Within PBEsol+D3, CdI2-type SiS2 in P-3m1 (+2.25% uniaxial strain along [11-20], other dimensions held) is found to have an energy difference ΔE with respect to the unstrained lattice of 4.992 meV per atom and a longitudinal stress in uniaxial tension (+) or compression (−) of 4.355 GPa. Within rSCAN, TaIr7 in Fm-3m is found to have a cell volume per atom of 15 Å³ per atom. Within HISS+SOC, MgPb2SnSe4 in C2/m is found to have a calculated E_gap of 0.5 eV. Within DFT-LDA, CaSc2AlO in P4/mmm is found to have an average DOS within approximately ±0.2 eV of the Fermi level of 0.469 states/eV per atom. Na6O2S in P-31m was studied in mTASK (remark: doubtful), where its direction-averaged hole mass mh (harmonic mean) equals 6.590 m₀. zinc-blende BeSe in F-43m (+0.8% biaxial strain in the (110) plane) was studied in DFT-LDA, where its energy difference ΔE with respect to the unstrained lattice equals 1.101 meV per atom and its average in-plane stress (σxx + σyy)/2 (tensile > 0) equals 1.483 GPa. YbHgSn in P63mc (-1% biaxial strain in the (0001) plane) was studied in r²SCAN, where its cell volume per atom equals 25 Å³ per atom. Within DD-r²SCANH, AlSc2F9 in P-3m1 (-1.6% biaxial strain in the (0001) plane) is found to have a calculated minimum direct band gap of 13.58 eV. RbBrF2 in P6_3/mmc (+0.75% shear strain between [0001] and [1-100]) was studied in GGA-PBEsol, where its ε∞ (isotropic average) equals 2.174 and its mean long-wavelength refractive index equals 1.474. Within HSE, PbCdCu2S2Te2 in Fmm2 (at 2 GPa) is found to have an average DOS within approximately ±0.2 eV of the Fermi level of 0.038 states/eV per atom. Within DFT-LDA, VReS3Te in P3m1 is found to have an E_form of -0.7 eV atom⁻¹. Within r²SCAN, SnTiSe4 in P222_1 is found to have an electron effective mass m* of 0.60 m₀. Within GGA-PBEsol, CaIn2O4 in Fd-3m (-3.6% biaxial strain in the (001) plane, other dimensions held) is found to have a softest optical mode frequency at q = 0 (negative if unstable) of 76.18 cm⁻¹. Cd3ZnTe3S in Pmm2 (+2% uniaxial strain along [001]) was studied in PBEsol+D3, where its energy difference ΔE with respect to the unstrained lattice equals 0.839 meV per atom and its longitudinal stress in uniaxial tension (+) or compression (−) equals 0.473 GPa. Within PET-MAD-S 1.6 (machine-learned potential), La2CN2O2 in P-3m1 (remark: without LO-TO splitting) is found to have a highest optical phonon frequency at Γ of 2032 cm⁻¹. ordered AuIn0.5Al0.5SSe in P1 was studied in r²SCAN+SOC (remark: doubtful: it includes the strain energy of another functional's geometry), where its E_form equals -0.5 eV atom⁻¹. Within r²SCAN, α-WP2 (+1.5% biaxial strain in the (100) plane) is found to have an average DOS within approximately ±0.2 eV of the Fermi level of 0.277 states/eV per atom, an energy difference ΔE with respect to the unstrained lattice of 7.991 meV per atom and an average in-plane stress (σxx + σyy)/2 (tensile > 0) of 5.691 GPa. Zn2MgS2Se in P3m1 was studied in r²SCAN, where its volumetric mass density equals 3.821 g/cm³, its nearest-neighbor distance averaged over all atoms equals 2.381 Å, its lattice constant a equals 3.938 Å, its unit-cell parameter c equals 9.648 Å and its mean bond length between the Mg site and its 4 nearest neighbours equals 2.427 Å. Within GGA-PBEsol, Al7As2Sb5 in R3m (+2% uniaxial strain along [11-20]) is found to have a cell volume per atom of 28 Å³ per atom. Within SevenNet-0 (machine-learned potential), Zr4O2SbS in P-6m2 is found to have an elastic tensor component C44 of 38.87 GPa, a Hill-averaged Poisson ratio of 0.370, a longitudinal acoustic velocity (polycrystalline average) of 5.256 km s⁻¹, a vt (polycrystal) of 2.390 km s⁻¹ and a Debye characteristic temperature from elastic data of 319.5 K. Within r²SCAN, MoTi2GeSi5 in C2 is found to have a lattice constant a of 4.718 Å, a lattice constant b of 8.194 Å, a unit-cell parameter c of 6.516 Å, a volumetric mass density of 5.335 g/cm³, a nearest-neighbor distance averaged over all atoms of 2.541 Å and a β (conventional cell) of 90.04 °. ordered Rb0.5Na0.5H in Amm2 was studied in GGA-PBEsol, where its cell volume per atom equals 20 Å³ per atom. Within HSE, Mo2CaO5 in P2_1/m (+3% biaxial strain in the (100) plane) (remark: doubtful: the cell isn't fully relaxed) is found to have a calculated minimum direct band gap of 0.215 eV, an energy difference ΔE with respect to the unstrained lattice of 18.23 meV per atom and an average in-plane stress (σxx + σyy)/2 (tensile > 0) of 7.140 GPa. HgPbNa2Cl6 in R3 (+1.5% uniaxial strain along [1-100], other dimensions held) was studied in HSE, where its calculated E_gap equals 3.3 eV.